1. antipolar orthorhombic (Pbca) Hf0.5Zr0.5O2 with Ga on 6.25% of the cation sites and compensating vacancies on 1.56% of the O sites, clamped to the polar phase's (001) plane at -2% biaxial strain, in its own lowest orientation, one quasi-random Hf15Zr15Ga2O63 cell: r2SCAN+rVV10 effective coordination number (ECN) of O 3.4, d_mean(O), bond length 2.125 angstrom
2. the aqueous equilibrium [ReO3F(H2O)2] ⇌ [ReO3F(OH)]⁻ + H2O + H⁺: ωB97M-V/C-PCM//B3LYP-D4 with no outer waters and a literature proton hydration energy (remark: the same calculation in ωB97M-V/SMD missed its lab check) ionisation constant pKa at 25 °C -2.8
3. third transition state in the aqueous cleavage of the Si-O bond of Si(OH)F2-OH by H3PO4, 3 further explicit waters, etchant at 1 mol/L, associative path; at this point: Si-O breaks: ωB97M-V/SMD//B3LYP-D4 Si(central)–O(leaving) Wiberg index 0.21, IAO charge on the central Si atom 2.03 e, IAO partial charge of the leaving oxygen atom -0.74 e
4. Si(100)-(2×1) with 0.5 ML NH₂ and 0.5 ML H, one of each per dimer, every NH₂ on the same side of the dimer row, reaction N-H* + Hf(NEtMe)4 → N-Hf(NEtMe)3* + HNEtMe (first ligand exchange), 1.18 nm² supercell: rev-vdW-DF2//r2SCAN+rVV10 (remark: r2SCAN+rVV10 missed its lab check on barriers) overall kinetic barrier for reaction and desorption (largest cumulative climb between any state and a later one) 0.39 eV
5. LaNi₂Si (R-3m, No. 166): PBEsol (remark: not checked against measurements) electron-phonon interaction constant lambda 0.428, λtr along the a axis 0.422, transport electron-phonon coupling strength λtr for current along c 0.513, ω_log 14.0 meV
6. amorphous SiO₂ film surface with an areal OH density of 4.1/nm², reaction O-H* + Zr(NMe2)4 → O-Zr(NMe2)3* + HNMe2 (Zr(NMe2)4 = tetrakis(dimethylamido)zirconium) at a full inhibitor layer of (dimethylamino)trimethylsilane (bound by SiMe3(NMe2) + H* → SiC3H9* + C2H7N; 2.8 per nm²), surface cell area 1.45 nm²: r2SCAN+rVV10 (remark: one patch of a glass that a learned potential made; the slab has a lower form) Bader atomic charge of the O atom taking part in the reaction, at the transition state -1.55 e, Bader atomic charge of the H atom taking part in the reaction, at the transition state 0.61 e, Bader atomic charge of the Zr atom taking part in the reaction, at the transition state 2.36 e, Bader atomic charge of the N atom taking part in the reaction, at the transition state -1.25 e
7. amorphous indium gallium zinc oxide with an atomic ratio of In:Ga:Zn = 1:1:4, O atom (bonded to 1 In, 1 Ga and 2 Zn; 3.22 Å from the defect) at interstitial H (charge -1; as H on metal; nearest metals Zn at 1.7 Å, In at 1.8 Å, Zn at 2.6 Å, Ga at 3.2 Å and Zn at 3.2 Å): LAK on r2SCAN geometries (remark: such values missed their lab check; a learned potential made the glass; usually not the lowest form at this charge) oxygen-17 quadrupolar coupling C_Q -2.92 MHz
8. V_O point defect at the 180° DW on (010) in o-Hf₀.₅Zr₀.₅O₂ (Pca2_1), DW with tetragonal motif retained and polar layers lined up, [001] layered cation order, net defect charge +1 e, frac. coords (0.25, 0.75, 0.25) in the nonpolar parent, O site (CN 3), 53 Å² of DW per defect: r2SCAN+rVV10 (remark: not checked against measurements; the wall slides freely from some places; the wall is held partway through a step, so it depends on the defects' spacing; uncorrected for its images' field, which can attract the wall) binding energy between defect and domain wall, Eb > 0 for attraction 0.164 eV
9. the reactant complex of the gas-phase reaction Hf(MeCp)2(CH3)2 + Si(OH)2(OSiH3)2 → Hf(OSi(OH)(OSiH3)2)(MeCp)(CH3)2 + MeCpH, singlet; second reactant: a molecular model of a geminal silanol; surface modeled: silica; MeCpH: 1-methylcyclopentadiene: ωB97X-D3(BJ) H–C distance (bond formed in the reaction) 3.03 angstrom, hydrogen-carbon bond order from Mayer analysis for the bond that the reaction forms 0.00
10. monoclinic Ga₂O₃, hafnium atom occupying a gallium lattice site complexed with a hydrogen interstitial defect (Hf_Ga–Hᵢ), charge 0, at a 6-fold site of Ga, Cs symmetry, local vibrational mode: the 3rd highest of 3: r2SCAN harmonic wavenumber 1148 cm⁻¹, vibrational wavenumber in the harmonic approximation using a cell with 80 sites and a single k point 1147 cm⁻¹, harmonic frequency with the defect's H replaced by D 844 cm⁻¹
11. Y_Hf–V_O complex at the 180° (100) domain wall in orthorhombic Pca2_1 HfO₂, with the tetragonal pattern reversed and the polar layers in register, charge +1, defect at (0, 0, 0) and (0.25, -0.25, 0.25) of the non-polar parent's cell, 3-fold O site, one defect per 51 Å² of wall, wall moving with oxygen crossing the cation plane: PBEsol on r2SCAN+rVV10 geometries (remark: not checked against measurements) clean-wall barrier for an equal wall area 0.103 eV
12. As dangling bond (backed by one As, one Ga and one In) with O in place of the As near the interface of Al2O3 on As-terminated In0.5Ga0.5As(001), 0.9 Å beneath the top (001) surface of In₀.₅Ga₀.₅As, As-terminated, in contact with Al₂O₃, interface 1: HSE06 (remark: one site in one model; this method missed its lab check) isotropic 75As hyperfine splitting constant of the atom bearing the most spin density, in the +1 charge state 188.3 MHz
13. interstitial Tl solute atom in organically modified silicate glass (SiCOH) with two methyl groups to every three Si, defect charge +2, EF at mid-gap, mean over cells (lowest-energy site in each): PBEsol on r2SCAN geometries (remark: not checked against measurements; the glass is a bond-switching model; charge or spin leaves the guest in some cells) solution energy relative to bulk Tl 4.78 eV, E_sol (ref. free Tl atom) 2.40 eV
14. clean monoclinic HfO₂(-111) surface, S atom (in SH; bonded to H, and to Hf of the surface) of reacted H2S (split into SH (on Hf) and H (on O)), coverage 0.76 × 10¹⁴ cm⁻²: HSE06 ΔSCF on r2SCAN+rVV10 geometries (remark: not checked against measurements; other products may be lower) ΔEB(S 2p3/2) relative to S bound to 2 H in H₂S(g) -3.42 eV
15. vacant Al site on the Al-terminated (11-1) facet of CuAl in the C2/m structure, surface atoms displaced to the most stable 1×1 structure found, β = 125° setting: r2SCAN (remark: this method missed its lab check on pure metals' adatoms; its lowest form is Al vacancy plus Al on Cu's site plus Cu on Al's site; another, rearranged cut of this plane is lower; this form of the face wouldn't be stable in equilibrium; the path runs obliquely to this direction) migration energy along [1-10] 1.68 eV, E_f + Em, diffusion ∥ [1-10], stoichiometric, 300 °C 2.08 eV, relative saddle energy (path ∥ [1-10], unreconstructed defect taken as zero) 1.67 eV, migration barrier across [1-10] 1.68 eV, effective diffusion barrier across [1-10], formation energy plus migration barrier, stoichiometric crystal at 300 °C 2.08 eV, TS energy across [1-10] relative to the unreconstructed defect 1.67 eV
16. initially clean amorphous InGaZnO₄ with 3.4 O atoms per nm² each replaced by 2 Cl, removal of one surface atom as InCl3(g), 1.16 nm² supercell: HSE06//r2SCAN+rVV10 (remark: not checked against measurements; a rebuilt layer, which a real surface needn't reach; an upper bound; one patch of a glass that a learned potential made) removal energy at the easiest site found, with any ligands taken from the surface 3.10 eV
17. the gas-phase dissociative electron attachment e⁻ + InCl2(NH3) → InCl(NH3)⁻ (as loosely held pieces) + Cl: CCSD(T)//ωB97X-D3(BJ) (remark: not checked against measurements) 0 K thermochemical threshold energy 2.04 eV
18. the gas-phase dissociation WO(OMe) → W(OMe) + O: CCSD(T)//ωB97X-D3(BJ) (remark: not checked against measurements; a ground state's spin is unsure) bond strength (BDE, 0 K) 7.68 eV
19. bare WC(0001), ending in W, (dimethylamino)trimethylsilane adsorbed, surface cell area 0.88 nm²: transition-state theory on rev-vdW-DF2//r2SCAN+rVV10 (remark: not checked against measurements; a lower, reacted state exists) Arrhenius parameter Ea of molecular desorption at 250 °C 1.09 eV, common logarithm of k_des in s⁻¹ for the molecularly adsorbed species leaving intact at 150 °C 6.2, common logarithm of k_des in s⁻¹ for the molecularly adsorbed species leaving intact at 250 °C 8.7, common logarithm of k_des in s⁻¹ for the molecularly adsorbed species leaving intact at 350 °C 10.4, common logarithm of k_des in s⁻¹ for the molecularly adsorbed species leaving intact at 450 °C 11.6
20. gas-phase dissociation SiH3(OiPr) → SiH3 + OiPr: ωB97M-V//ωB97X-D3(BJ) (remark: not checked against measurements) bond strength (BDE, 0 K) 4.75 eV
21. adsorbed Cu monomer on graphene: rev-vdW-DF2 (remark: the same calculation in r2SCAN+rVV10 missed its lab check on metal adatoms) adsorption energy relative to the free atom (negative = bound) -0.409 eV
22. amorphous In-Ga-Zn oxide (In:Ga:Zn = 5:1:6), H atom (of a hydroxyl; nearest O at 1.040 and 1.45 Å; its O has Zn at 1.96 Å (which has 4 O), Zn at 2.03 Å (5 O), In at 2.25 Å (5 O)) at an O vacancy holding two H (charge +2; as one H on metal and a hydroxyl; the missing O was bonded to 1 In and 3 Zn; nearest metals Zn at 1.8 Å, In at 2.0 Å, Zn at 2.4 Å, Zn at 2.4 Å and In at 3.6 Å): LAK on r2SCAN geometries (remark: such values missed their lab check, which had only other elements; a learned potential made the glass; includes a lasting rearrangement of the glass) ²H QCC (C_Q) 0.106 MHz, quadrupolar asymmetry parameter ηQ 0.08
23. reaction cyclo[C(C(C)(CH2))CHCHC(CO)CHCH]* → cyclo[C(CC)CHCHC(CO)CHCH]* + CH2* on Ru(10-11): harmonic transition-state theory on r2SCAN+rVV10//rev-vdW-DF2 (remark: the same calculation in rev-vdW-DF2 missed its lab check on barriers) 200 °C forward rate constant, log10(k/s⁻¹) 3.4, 300 °C forward rate constant, log10(k/s⁻¹) 5.2, 400 °C forward rate constant, log10(k/s⁻¹) 6.4, log10 of the reverse reaction rate per site in s⁻¹ at unit coverages and 300 °C 4.3
24. wurtzite AlN, phosphorus atom occupying an aluminum lattice site (PAl), charge -3, spin 1/2, about C1 symmetry, nucleus: Al with 4 N at 1.86 to 1.92 Å and 1 P at 2.55 Å, 2.55 Å from the atom with the most spin: DD-PBE0 on HSE06 geometries (remark: this charge is never the stable one) ²⁷Al quadrupolar coupling constant -4.09 MHz, net spin within the atom's Voronoi cell 0.018 electrons